Q: What does DFT-r2SCAN give for CaB9N [R-3m]?
A: The mean Bader basin volume (Ca) is 11.3 Å³, the mean Bader basin volume (B) is 7.4 Å³ and the mean Bader basin volume (N) is 12.5 Å³.

Task: estimate the DFT-r2SCAN result for Fe8GaNb3 [P3m1].
Answer: mean Bader basin volume (Nb) 14.7 Å³, mean Bader basin volume (Fe) 12.7 Å³ and mean Bader basin volume (Ga) 14.8 Å³

Q: What does DFT-r2SCAN give for Ni3Pt [Pnma]?
A: The mean Bader basin volume (Ni) is 10.6 Å³ and the mean Bader basin volume (Pt) is 16.3 Å³.

Task: estimate the r2SCAN+rVV10 result for C30H24MnN4O8 [P-1].
Answer: mean Bader basin volume (N) 13.1 Å³, mean Bader basin volume (H) 5.3 Å³, mean Bader basin volume (Mn) 10.2 Å³, mean Bader basin volume (C) 9.5 Å³ and mean Bader basin volume (O) 17.2 Å³

Task: estimate the DFT-r2SCAN result for Ni3Rh3Zn [R-3].
Answer: mean Bader basin volume (Ni) 10.9 Å³, mean Bader basin volume (Rh) 14.6 Å³ and mean Bader basin volume (Zn) 10.6 Å³

Task: estimate the DFT-r2SCAN result for Fe2Ni3Rh3 [Pmmm].
Answer: mean Bader basin volume (Fe) 10.1 Å³, mean Bader basin volume (Ni) 11.1 Å³ and mean Bader basin volume (Rh) 15.1 Å³

Q: What does r2SCAN+rVV10 give for C15H15N3O3S [P-1]?
A: The mean Bader basin volume (C) is 10.4 Å³, the mean Bader basin volume (H) is 5.6 Å³, the mean Bader basin volume (O) is 16.8 Å³, the mean Bader basin volume (N) is 15.9 Å³ and the mean Bader basin volume (S) is 7.2 Å³.

Q: What does r2SCAN+rVV10 give for Sc2OBr3 [C2/m]?
A: The mean Bader basin volume (Sc) is 10.9 Å³, the mean Bader basin volume (O) is 12.6 Å³ and the mean Bader basin volume (Br) is 36.1 Å³.

Q: What does DFT-r2SCAN give for CrK4N2O10 [P2_1/c]?
A: The mean Bader basin volume (K) is 19.3 Å³, the mean Bader basin volume (Cr) is 7.2 Å³, the mean Bader basin volume (N) is 5.7 Å³ and the mean Bader basin volume (O) is 16.5 Å³.

Task: estimate the DFT-r2SCAN result for AlCr4Mn [P4/mmm].
Answer: mean Bader basin volume (Cr) 13.8 Å³, mean Bader basin volume (Mn) 13.8 Å³ and mean Bader basin volume (Al) 12.6 Å³

Q: What does r2SCAN+rVV10 give for TlSbO2 [C2/c]?
A: The mean Bader basin volume (Tl) is 28.3 Å³, the mean Bader basin volume (Sb) is 22.7 Å³ and the mean Bader basin volume (O) is 14.3 Å³.

Q: What does DFT-r2SCAN give for Ga4Ru2Sc3 [C2/m]?
A: The mean Bader basin volume (Sc) is 11.0 Å³, the mean Bader basin volume (Ru) is 22.3 Å³ and the mean Bader basin volume (Ga) is 18.7 Å³.

Task: estimate the DFT-r2SCAN result for CuMg3Zn8 [R3m].
Answer: mean Bader basin volume (Mg) 6.4 Å³, mean Bader basin volume (Cu) 17.3 Å³ and mean Bader basin volume (Zn) 18.4 Å³

Task: estimate the DFT-r2SCAN result for Ba3Cl4Li2O7V2 [C2/m].
Answer: mean Bader basin volume (Li) 3.3 Å³, mean Bader basin volume (Ba) 24.6 Å³, mean Bader basin volume (V) 7.4 Å³, mean Bader basin volume (O) 16.7 Å³ and mean Bader basin volume (Cl) 29.3 Å³

Task: estimate the DFT-r2SCAN result for Fe3Pd6Pt [P21/m].
Answer: mean Bader basin volume (Fe) 10.8 Å³, mean Bader basin volume (Pd) 15.8 Å³ and mean Bader basin volume (Pt) 17.1 Å³

Q: What does DFT-r2SCAN give for Ag2Al3Zn [P6_3/mmc]?
A: The mean Bader basin volume (Ag) is 20.0 Å³, the mean Bader basin volume (Zn) is 18.2 Å³ and the mean Bader basin volume (Al) is 12.8 Å³.

Task: estimate the r2SCAN+rVV10 result for AgF5Te [Pnma].
Answer: mean Bader basin volume (Ag) 17.9 Å³, mean Bader basin volume (Te) 15.1 Å³ and mean Bader basin volume (F) 13.2 Å³

Task: estimate the DFT-r2SCAN result for AuGeMg2 [P4/mmm].
Answer: mean Bader basin volume (Mg) 6.0 Å³, mean Bader basin volume (Au) 30.6 Å³ and mean Bader basin volume (Ge) 30.3 Å³

Task: estimate the DFT-r2SCAN result for CaHf2N6Zr3 [C2/m].
Answer: mean Bader basin volume (Ca) 10.3 Å³, mean Bader basin volume (Hf) 11.2 Å³, mean Bader basin volume (Zr) 11.6 Å³ and mean Bader basin volume (N) 13.1 Å³

Task: estimate the DFT-r2SCAN result for Co5Fe2Hf2 [Fmmm].
Answer: mean Bader basin volume (Hf) 13.2 Å³, mean Bader basin volume (Fe) 12.2 Å³ and mean Bader basin volume (Co) 13.5 Å³

Task: estimate the DFT-r2SCAN result for CuF6KRb [P312].
Answer: mean Bader basin volume (Rb) 28.0 Å³, mean Bader basin volume (K) 19.6 Å³, mean Bader basin volume (Cu) 6.4 Å³ and mean Bader basin volume (F) 16.9 Å³

Task: estimate the DFT-r2SCAN result for Ca3PdZn3 [C2/m].
Answer: mean Bader basin volume (Ca) 16.1 Å³, mean Bader basin volume (Pd) 28.3 Å³ and mean Bader basin volume (Zn) 29.5 Å³

Q: What does DFT-r2SCAN give for Fe4IrNi [P2_1/m]?
A: The mean Bader basin volume (Fe) is 11.2 Å³, the mean Bader basin volume (Ni) is 11.0 Å³ and the mean Bader basin volume (Ir) is 17.4 Å³.

Q: What does DFT-r2SCAN give for Mg2Ni3Sn [R-3m]?
A: The mean Bader basin volume (Mg) is 6.1 Å³, the mean Bader basin volume (Ni) is 18.2 Å³ and the mean Bader basin volume (Sn) is 23.2 Å³.